DFT results

With DFT-r2SCAN, we obtain for Sc2CrGa3 (P63/mmc) a lightness (L*) of 76, an a* of 1, a CIELAB b* of 1 and a CIELAB chroma of 1.
Calculations on HoRu2Ge2 (I4/mmm, No. 139) with DFT-r2SCAN yield a mean imaginary part of the interband dielectric function from 800 to 2500 nm of 22.